Ca10SeSTe8 (space group C222)
functional: HSE
calculated band gap E_g: 3.22 eV

VNi2AuS4 (space group P-42m)
functional: N12
average DOS within approximately ±0.2 eV of the Fermi level: 0.886 states/eV per atom
spin polarisation in the vicinity of the Fermi level: -33.46 %
maximum atom-resolved spin moment: 0.420 Bohr magnetons

VMn3Ag3S8 (space group R-3m), +0.75% biaxial strain in the (0001) plane
functional: HSE
maximum atom-resolved spin moment: 3.973 Bohr magnetons

Pd7Mo (space group P-6m2)
functional: GGA-PBEsol
elastic modulus C33: 373.5 GPa
elastic modulus C44: 52.99 GPa
Poisson's ratio (Hill): 0.355
speed of sound (longitudinal, polycrystalline): 5.145 km/s
polycrystalline shear wave velocity: 2.439 km/s
θ_D from elastic constants: 334.6 K

Al4Ag2Ti (space group R-3m)
functional: WC
calculated band gap E_g: 0.00 eV

Mo3Ru2Cu3 (space group R32)
functional: HSE
lowest zone-centre optic mode frequency (negative when imaginary): 106.8 cm-1

CoPd7 (space group Fm-3m)
functional: EAM (force field)
lowest zone-centre optic mode frequency (negative when imaginary): 77.62 cm-1

BiPt3Sb2 (space group Cmcm)
functional: MACE-MPA-0 (machine-learned potential)
average volume per atom: 22.2 Å³/atom

Sn2PbBa3O9 (space group P-3m1)
functional: optPBE-vdW
remark: doubtful: it includes the strain energy of another functional's geometry
ΔE_f: -2.23 eV atom⁻¹

AlZn2LiSe4 (space group I-4)
functional: HSE
mass density: 4.343 g cm⁻³
mean NN distance: 2.433 Å
cell length a: 5.666 Å
unit-cell parameter c: 11.45 Å
average nearest-neighbor distance at the 4-coordinate Zn site: 2.476 Å

IrY6S12 (space group R-3)
functional: HSE
magnetization M: 0.16 μB/atom

CrS2 (space group C2/m), on the lattice of TiS2
functional: rev-vdW-DF2
mean NN distance: 2.365 Å
average nearest-neighbor distance at the 6-coordinate Cr site: 2.365 Å

NiMo8 (space group I4/mmm)
functional: HSE
remark: doubtful: it includes the strain energy of another functional's geometry
ΔE_f: 0.16 eV atom⁻¹

Ni7Ga3 (space group C2/m)
functional: GGA-PBEsol
average volume per atom: 11.2 Å³/atom

Ruddlesden-Popper ZrBa2O4, +1% uniaxial strain along [001]
functional: GGA-PBEsol
calculated band gap E_g: 3.04 eV

Pd3Ni5Nb (space group Imm2)
functional: MACE-MPA-0 (machine-learned potential)
Voigt–Reuss–Hill shear modulus: 79.42 GPa
Young's modulus E in the Hill approximation: 209.2 GPa
Poisson's ratio (Hill): 0.317
speed of sound (longitudinal, polycrystalline): 5.487 km/s
polycrystalline shear wave velocity: 2.838 km/s
θ_D from elastic constants: 400.2 K